Crystal & Symmetry & Functional & Result & measured \\
\hline
Na2Al2As2O & P-6m2 & r2SCAN & crystal density 3.26 g/cm³; E$_{hull}$ (compound itself excluded from the hull) 60 meV per atom; cohesive energy (E$_{coh}$) 3.79 eV per atom & - \\
GdNiC$_{2}$ & Amm2 & LDA & mean atomic volume 11.8 A^3/atom & - \\
AlSCl & P3m1 & r2SCAN+rVV10 & static relative permittivity 6.3 & - \\
Ge$_{5}$As$_{2}$Te & C2/m & HSE06 & calculated lowest direct bandgap 0.45 eV; calculated band gap including spin-orbit coupling 0.16 eV & - \\
CsBaSb & P4/nmm & r2SCAN & optical dielectric constant calculated with r2SCAN 5.87 & - \\
RbPdF3 & Pm-3m & r2SCAN & crystal density 5.20 g/cm³; E$_{hull}$ (compound itself excluded from the hull) -38 meV per atom; cohesive energy (E$_{coh}$) 3.64 eV per atom & density = 5.16 g/cm³ (cubic perovskite, single crystal, pycnometry) \\
ordered MnNiGe$_{0.5}$Si$_{0.5}$ & Pmc2$_{1}$ & r2SCAN & net magnetic moment μ 1.05 μB/atom & - \\
Ba$_{5}$Pt$_{5}$Ga & Amm2 & r2SCAN & net magnetic moment μ 0.00 μB/atom & - \\